Calculated properties

Formula  Case  Functional  Remark  Result
dried amorphous SiO2, with strained, exposed Si and 1.4 free OH per nm²  Cl atom (bonded to Ta; one of 5 alike) of intact adsorbed TaCl5, coverage 0.69 per nm²  HSE06 ΔSCF on r2SCAN+rVV10 geometries  its lab check passed, but had no case like this; one small patch, and a learned potential made the glass; the surface is metastable, as it has a lower form; at best metastable, as a reacted form is lower; a bond of the surface opens  Cl 2p3/2 binding energy (referenced to the vacuum level of the adsorbate-free surface, calibrated to one measured line) 203.18 eV
am-InGaZnO₄  O atom (bonded to 1 In and 2 Ga; 3.59 Å from the defect) at interstitial H (charge -1; as a hydroxyl; nearest metals In at 2.4 Å, Zn at 2.5 Å, Ga at 2.6 Å, Zn at 2.9 Å and In at 3.0 Å)  r²SCAN  such values missed their lab check; a learned potential made the glass; the structure isn't a minimum in HSE06; it may ionize in a larger cell; metals trap two of the electrons, and in HSE06 such forms are almost never as stable as charge +1  C_Q(¹⁷O) 4.74 MHz; electric field gradient asymmetry parameter 0.69